According to ωB97X-D3(BJ), the Ta(CH3)3Cl2 + GeH4 → TaH(CH3)2Cl2 + GeH3CH3 TS (ligand exchange, gas phase) (along the singlet reaction coordinate) has an interatomic distance R(Ta-C) of the cleaving bond of 2.36 angstrom, a Ta-C Mayer bond order (breaking bond) of 0.63, an interatomic distance R(Ge-H) of the cleaving bond of 1.76 angstrom, a Ge-H Mayer bond order (breaking bond) of 0.36, a forming Ta–H bond length of 1.83 angstrom and a Mayer bond order of the forming Ta-H bond of 0.51.
At the ωB97X-D3(BJ) level, the pre-reactive complex for gas-phase ligand exchange between TaH(CH3)2Cl2 and AlH3 to form TaH2(CH3)Cl2 and AlH2(CH3) (singlet spin state) shows a r_Ta–C (bond cleaved in the reaction) of 2.16 angstrom, a Mayer bond order (MBO) of the Ta–C bond cleaved during the reaction of 1.11, a r_Al–H (bond cleaved in the reaction) of 1.69 angstrom, a Mayer bond order (MBO) of the Al–H bond cleaved during the reaction of 0.45, a r_Ta–H (bond formed during the reaction) of 1.94 angstrom and a Ta–H Mayer BO (bond made in the reaction) of 0.47.
At the ωB97X-D3(BJ) level, the prereaction complex for gas-phase formation of Ta(CH3)(NH2)2Cl2 and CH4 from Ta(CH3)2(NH2)Cl2 and NH3 by protonolysis (singlet spin state) shows a r_Ta–C (bond cleaved in the reaction) of 2.20 angstrom, a Mayer bond order (MBO) of the Ta–C bond cleaved during the reaction of 1.03, a r_H–N (bond cleaved in the reaction) of 1.01 angstrom, a Mayer bond order (MBO) of the H–N bond cleaved during the reaction of 0.96, a r_Ta–N (bond formed during the reaction) of 2.38 angstrom and a Ta–N Mayer BO (bond made in the reaction) of 0.39.